Formula & System & Theory & Remark & Result \\
\hline
clean TiN(100) & reaction Mo(CO)6 → Mo(CO)5* + CO*, A = 1.16 nm², P = 10 Pa & transition-state theory on r²SCAN+rVV10 & this method missed its lab check on sticking probabilities; a higher saddle may lie on the way; an unconfirmed saddle & Arrhenius activation energy of the reaction from the adsorbed state (250 °C) 0.57 eV; log10 of the prefactor of the reaction from the adsorbed state in s⁻¹ (250 °C) 13.7; log10 of the rate constant of the reaction from the adsorbed state in s⁻¹ (250 °C) 8.3; log10 of the reverse rate constant in s⁻¹ (250 °C) 0.4; log10 of the forward rate per site in s⁻¹, ignoring the reverse reaction (250 °C) 4.2 \\
amorphous Si3N4 with 4.3 NH2 and 4.3 NH per nm² & bis(cyclopentadienyl)dihydridomolybdenum adsorbed on a full inhibitor layer of acetic acid (bound by AcOH + NH2* → C2H3O2* + NH3; 4.3 per nm²), less one molecule per cell,, 1.16 nm² cell & transition-state theory on HSE06-D3(BJ)//r²SCAN+rVV10 & not checked against measurements; one patch of a glass that a learned potential made; the slab has a lower form; with estimated vibrations & Arrhenius activation energy of molecular desorption (250 °C) 0.80 eV; log10 of the rate constant of molecular desorption in s⁻¹ (150 °C) 7.5; log10 of the rate constant of molecular desorption in s⁻¹ (250 °C) 9.3; log10 of the rate constant of molecular desorption in s⁻¹ (350 °C) 10.5 \\